SiH2(NHtBu)2 adsorbed on bare Pd(111), coverage 0.61 per nm², reacted: split into SiC8H20N2 (on Pd) and 2 × H (on Pd), 2 Si-H bonds opened
functional: rev-vdW-DF2
shortest bond from adsorbate Si to surface Pd: 2.29 Å